First-principles data

## KCuBi2O2S2 (P-4m2, No. 115)
rev-vdW-DF2 results
conduction-band effective mass: 0.21 mₑ

## C6H18BGaO (P21/c, No. 14), at p = 0.5 GPa
r2SCAN+D3(BJ) results
conduction-band effective mass: 0.88 mₑ